Q: What does HSE06 + spin-orbit coupling give for electron transport in orthorhombic Sn<sub>4</sub>SrTe<sub>5</sub> (Immm)?
A: The maximum PF/τ at 600 K with a Seebeck coefficient of at least 100 μV/K in magnitude is 46 ×10¹⁰ W/(m K² s).

Task: estimate the r²SCAN+rVV10 result for orthorhombic perovskite-type LaScO<sub>3</sub>(010) covered by Li(110) (remark: this method failed a lab check: a work of adhesion's change between two substrates).
Answer: separation work 1.45 J/m², metal–substrate work of adhesion W<sub>a</sub> (not exceeding 2σ_metal) 1.10 J/m² and contact angle (CA) 0 degrees